H interstitial in 4:2:3 (In:Ga:Zn) amorphous In-Ga-Zn oxide, 168-atom supercell, sample 3, EF at the CBM, referenced to ½H₂ / HSE06 (relaxed in HSE06) (remark: a learned potential made the glass; not checked against measurements; includes a lasting rearrangement of the glass) / formation energy of the charge -1 defect at its most stable site as an OH group with two electrons trapped alongside -0.71 eV
gaseous TeMe(NHMe)⁻, doublet, anion of: methyl(methylamido)tellurium / ωB97X-D3(BJ) (remark: the ion is at best metastable) / zero-point vibrational energy 2.388 eV
4H-carborundum, interstitial nitrogen atom (Nᵢ), 4H polytype, charge +1, on the C site with 4 Si at 1.88 to 1.90 Å, atom: Si with 1 N at 1.77 Å and 3 C at 1.83 to 1.89 Å, 1.8 Å from the defect / PBEsol ΔSCF on r2SCAN geometries (remark: such values missed their lab check; the frozen core may make Si's shifts 10 to 20% too large) / Si 2p binding energy shift with respect to the corresponding site in the pristine bulk 0.85 eV / Si 2p XPS chemical shift vs. the mean of all silicon sites in the defect-free crystal 0.83 eV
R3m InGaZnO₄ with 11.1% of the Ga atoms replaced by Ce (1.4×10²¹ cm⁻³), host crystal with unmixed Ga and Zn layers at its undoped r2SCAN lattice constants, regularly spaced neutral dopants, without spin-orbit effects / LAK on r2SCAN geometries (remark: the same calculation in HSE06 missed its lab check; dopant states pin the Fermi level, so the carrier count is an estimate) / free-carrier optical mass for light polarised along c (rigid-band host, equal electron concentration) 0.324 m0 / optical effective mass perpendicular to the c axis (undoped host, rigid bands, same electron concentration) 0.325 m0
amorphous In-Ga-Zn oxide (In:Ga:Zn = 1:1:4), O atom (bonded to 3 In; to 3 In and 1 Zn without the defect; 2.95 Å from the defect) at interstitial H (charge +1; as a hydroxyl; nearest metals In at 2.5 Å, Zn at 2.5 Å, Zn at 2.5 Å, Zn at 2.7 Å and In at 2.8 Å) / LAK on r2SCAN geometries (remark: such values missed their lab check; a learned potential made the glass; includes a lasting rearrangement of the glass) / ¹⁷O C_Q 3.76 MHz
a-InGaZnO₄ model prepared by cooling at 3 K/ps, Ga atom (neighbours O at 1.79, 1.88 and 1.89 Å; nearest metal Zn at 2.99 Å; 1.79 Å from the defect) with the most spin in its sphere at an O vacancy (charge +1; the missing O was bonded to 2 Ga and 2 Zn; nearest metals Ga at 1.8 Å, Zn at 2.0 Å, Zn at 2.3 Å, Ga at 2.4 Å and Ga at 3.6 Å) / r²SCAN (remark: a learned potential made the glass; this form is never the stable one in HSE06) / s-like net spin within the atom's PAW radius 0.069 electrons / p component of the local spin magnetization in the PAW sphere 0.089 electrons / on-site d spin population (PAW sphere) 0.013 electrons
thermal atomic layer deposition of IrSi from iridium acetylacetonate, Ir(acac)3, and then Si₃H₈ on the Si-terminated IrSi(011) surface (lattice parameters b < a < c), doses: 10 Pa for 2 s then 100 Pa for 10 s, with 5 s purges, acac: acetylacetonate / a mean-field microkinetic model on rev-vdW-DF2 (worse than guessing on published processes) (remark: this model missed its lab check; growth from the precursor alone may be false; the model has no sink for the precursor's carbon, so any that stays limits growth; no growth of IrSi, with solid SiO2 favoured; that may be false, as this functional puts deposition too far uphill; not yet steady) / net Ir growth per cycle at 200 °C 0.00 atoms/nm² / net Si growth per cycle at 200 °C 0.0078 atoms/nm²
A-type lanthanum sesquioxide, oxygen-site fluorine (F_O), charge 0, spin 1/2, on the O site with 6 La at a mean 2.73 Å, about C3v symmetry, nucleus: O with 4 La at 2.33 to 2.46 Å, 2.46 Å from the atom with the most spin, mean of 3 alike / HSE06 (remark: this charge is never the stable one; the defect's images may have set the spin's place) / ¹⁷O isotropic hyperfine coupling constant -2.42 MHz / uniaxial hyperfine constant b of the oxygen-17 nucleus (A∥ = a + 2b) -3.55 MHz / spin density integrated over the atom's Voronoi cell 0.065 electrons / integrated p spin density inside the atomic PAW sphere 0.014 electrons
AlH3(N(CH3)3) adsorbed on Al-terminated θ-CuAl2(001) precovered with 2.2 dmap per nm², 1.83 nm² cell, dmap: 1-dimethylamino-2-propoxide / r2SCAN+rVV10//rev-vdW-DF2 (remark: the same calculation in rev-vdW-DF2 missed its lab check on clean surfaces; the surface itself rearranges; the clean surface's cell may differ in width) / change in adsorption energy relative to the clean surface (positive = weaker binding) 0.75 eV
bare (0001)-oriented cobalt surface, Si atom (in C3H9Si; bonded to 3 C, and to 3 Co of the surface) of reacted SiHMe3 (split into C3H9Si (on Co) and H (on Co)), coverage 1.19 × 10¹⁴ cm⁻² / PBEsol ΔSCF on r2SCAN+rVV10 geometries (remark: its lab check passed, but had no case like this; other products may be lower) / EB(Si 2p3/2) (EF = 0, calibrated to one experimental line) 99.48 eV
reaction C₂F₃(g) + e⁻ → CF₂C⁻(g) + F(g), parent molecule: trifluorovinyl radical / r2SCAN-D4//ωB97X-D3(BJ) (remark: not checked against measurements) / thermodynamic threshold energy at 0 K 2.34 eV
a-SiO₂ with OH coverage of 4.1 nm⁻², N atom (in C12H31MoN4; bonded to H, 2 C and Mo) of reacted Mo(NtBu)2(NMe2)2 (turned into C12H31MoN4 (with H from the slab, on O)), coverage 0.34 × 10¹⁴ cm⁻² / r2SCAN+rVV10 (remark: one small patch, and a learned potential made the glass; the surface is metastable, as it has a lower form; other products may be lower) / N–H bond length 1.02 Å / distance from N to its nearest bonded C neighbour 1.47 Å / maximum N–C bond length 1.48 Å / N–Mo bond length 2.35 Å / z − z(top heavy atom of the adsorbate-free surface) -0.4 Å
YAG (yttrium aluminium garnet), yttrium-site sodium (Na_Y) / HSE06 (remark: this charge state isn't settled) / d_min(Na–O), q = -2 2.39 Å / sodium displacement from the lattice site in the -2 charge state 0.00 Å
the reaction SiH3N(C(CH3)(NCH(CH3)2))(CH(CH3)2)* → SiH2N(C(CH3)(NCH(CH3)2))(CH(CH3)2)* + H* on Si-terminated CoSi2(111) / RPBE//rev-vdW-DF2 (remark: the reactant is unbound in this method, so this means little) / reaction barrier measured from the adsorbed reactant 0.54 eV
h-boron nitride, boron-site manganese (Mn_B) / r2SCAN+rVV10 / number of unpaired spins in charge state +1 3 / number of unpaired spins in charge state 0 4 / number of unpaired spins in charge state -1 5 / number of unpaired spins in charge state -2 4 / local magnetic moment on the Mn atom in charge state +1, within its PAW sphere 2.74 μ_B / local magnetic moment on the Mn atom in charge state 0, within its PAW sphere 3.48 μ_B
amorphous phase of In-Ga-Zn-O with 1:3:2 cation stoichiometry, O atom (bonded to 1 In, 1 Ga and 1 Zn; 3.24 Å from the defect) at an O vacancy holding one H (charge +1; as H on metal; the missing O was bonded to 1 In and 2 Ga; nearest metals Ga at 1.8 Å, In at 2.1 Å, Ga at 2.8 Å, Ga at 3.2 Å and Ga at 3.2 Å) / HSE06 on r2SCAN geometries (remark: such values missed their lab check; a learned potential made the glass) / ¹⁷O C_Q 6.11 MHz
hexagonal cadmium monosulfide, cadmium-site germanium (Ge_Cd) / DD-RSH-CAM / ε(2+/0) − Ev 1.99 eV / Ec − ε(2+/0) 0.82 eV
bare AlN(10-10), C atom (bonded to 3 H and N; one of 2 alike) of intact adsorbed SiMe3(NMe2), coverage 1.08 per nm² / HSE06 ΔSCF on r2SCAN+rVV10 geometries (remark: its lab check passed, but had no case like this; at best metastable, as a reacted form is lower) / C 1s XPS binding energy referred to the vacuum level of the surface before adsorption and calibrated to a single measured peak 290.96 eV
interstitial H in amorphous Ga-Zn oxide (Ga:Zn = 1:5), 150-atom sample no. 1, Fermi level at the conduction band minimum, against ½H2 / HSE06 (relaxed in HSE06) (remark: a learned potential made the glass; the activation energy is too high, to judge by measurements) / combined formation (lowest) and long-range migration energy, E_f + Eb, in the +1 charge state 0.56 eV
Ir (space group Fm-3m), Li migration by the vacancy mechanism, on Ir's site, paired with a vacancy of Ir / RPBE on r2SCAN geometries (remark: the same calculation in r2SCAN missed its lab check on differences between solutes) / diffusion activation energy at the equilibrium vacancy concentration 3.80 eV / activation energy for diffusion with a frozen-in vacancy concentration 2.31 eV
TiO₂ (anatase, (101) surface, no adsorbates), ordered monolayer of the amine C4H11N (R-NH2 → RNH2*, R = butyl), Γ = 5.17 molecules nm⁻², 2/cell / rev-vdW-DF2 (remark: this kind of calculation missed its lab check; such changes were mostly too negative) / change in work function after coating, taken as the vacuum-level step with band bending neglected -2.91 eV
bare monoclinic ZrO2(-111), O atom (bonded to H and C, and to Zr of the surface; donating an H bond to O) of intact adsorbed acetylacetone (enol), coverage 0.75 per nm² / r2SCAN ΔSCF on r2SCAN+rVV10 geometries (remark: not checked against measurements; at best metastable, as a reacted form is lower) / core-level O 1s binding-energy shift (relative to O bonded to H and C in gaseous Hacac) -0.91 eV / initial-state part of the O 1s shift (relative to O bonded to H and C in gaseous Hacac) 0.47 eV / final-state (screening) part of the O 1s shift (relative to O bonded to H and C in gaseous Hacac) -1.38 eV
gas-phase dissociative ionization e⁻ + AlH(SMe) → AlH⁺ + SMe + 2 e⁻ / B2GP-PLYP-D3(BJ)//ωB97X-D3(BJ) (remark: not checked against measurements) / thermodynamic threshold energy at 0 K 10.52 eV
pristine ZrN(100) surface, etch step *NH + HBr(g) → Br (on 1 Zr) + *NH-H (HBr splitting its H-Br bond; once the site has reacted with 1 HBr), surface unit cell of 1.36 nm² / r2SCAN+rVV10 / zero-point correction to the activation barrier from the adsorbed state 0.00 eV / zero-point energy correction to the transition-state energy, relative to the separated reactants 0.00 eV / ΔZPE of adsorption before reaction 0 eV / ΔZPE of reaction (separated reactants → product) 0.22 eV
electron ionization of gaseous Sb(SH)₃ with neutral loss of Sb(SH)₂ to leave SH⁺ and 2 free electrons / B2GP-PLYP-D3(BJ)//ωB97X-D3(BJ) (remark: not checked against measurements) / thermodynamic threshold energy at 0 K 12.81 eV
amorphous phase of In-Ga-Zn-O with 3:1:2 cation stoichiometry, Zn atom (bonded to 5 O at 1.99 to 2.17 Å), defect-free, melt-quenched sample 2 / HSE06 on r2SCAN geometries (remark: such values missed their lab check; a learned potential made the glass) / ⁶⁷Zn quadrupolar coupling constant C_Q 6.8 MHz
thermal TiAl ALD with the precursor TiBr₄ followed by the co-reactant AlH(CH₃)₂ on aluminum-terminated γ-phase TiAl(110), doses: 10 Pa for 2 s then 100 Pa for 10 s, with 5 s purges / a mean-field microkinetic model on rev-vdW-DF2 (worse than guessing on published processes) (remark: this model missed its lab check; some by-products' volatility is assumed; saturation is unsure, as dense layers rebuild the surface; by-products leave only because the model's crowding weakens their binding; the cycles deposit an excess of the co-reactant's metal, with solid C favoured; the amount may depend on the film's assumed reach; the co-reactant alone keeps depositing its own metal) / net Al growth per cycle at 400 °C 130 atoms/nm² / net Ti growth per cycle at 400 °C 0.00 atoms/nm²
gas-phase reaction HfCl4 + Si(OH)2(OSiH3)2 → Hf(OSi(OH)(OSiH3)2)Cl3 + HCl, second reactant: a molecular model of a geminal silanol; surface modeled: silica / ωB97X-D3(BJ) / length of the newly formed H–Cl bond in the second product 1.28 Å / H–Cl Mayer bond order in the second product (new bond) 0.99
isolated Ru adatom on Rh(100) / transition-state theory on r2SCAN+rVV10 (remark: this method missed its lab check on barriers; the program warned about an electronic state; functionals disagree on its spin; the prefactor is assumed, and may be tenfold off) / kex per path, adatom ↔ surface atom (T = 25 °C) 1.3e-06 s⁻¹ / kex per path, adatom ↔ surface atom (T = 100 °C) 0.0062 s⁻¹ / kex per path, adatom ↔ surface atom (T = 250 °C) 98 s⁻¹ / kex per path, adatom ↔ surface atom (T = 400 °C) 21000 s⁻¹
the gas-phase reaction GeMe3(SiCl3) → GeMe3 + SiCl3 / a collision-limit estimate on ωB97M(2)//PBE0-D3(BJ) (remark: not checked against measurements) / log10(k∞,max/s⁻¹) at 200 °C -17.0 / log10(k∞,max/s⁻¹) at 300 °C -10.6 / log10(k∞,max/s⁻¹) at 400 °C -6.1
gas-phase reaction [BH2(vinyl)]2 → 2 BH2(vinyl) / CCSD(T)//PBE0-D3(BJ) (remark: not checked against measurements) / dissociation enthalpy ΔH at 298 K 118.1 kJ/mol
diamond cubic Si (space group Fd-3m), Au migration by the interstitial mechanism, path: the lowest for long-range travel, charge +1 / r²SCAN (remark: this method missed its lab check) / lowest principal value of the elastic dipole difference, saddle point minus orientation-averaged ground state (positive = expansive) -3.1 eV / middle eigenvalue of ΔP = P_saddle − ⟨P_ground state⟩, with ⟨ ⟩ the average over orientations (positive for lattice expansion) -1.9 eV / highest principal value of the activation elastic dipole tensor (saddle point minus orientation-averaged ground state, positive for expansion) -1.9 eV